Q: What does r²SCAN give for TmRh4Ge2 in Pnma?
A: The ρλ figure of merit along the worst transport axis is 59.0 ×10⁻¹⁶ Ω m².

Q: What does r²SCAN give for CuTiSi$_2$ in No. 129?
A: The cell volume per atom is 14 Å3/atom.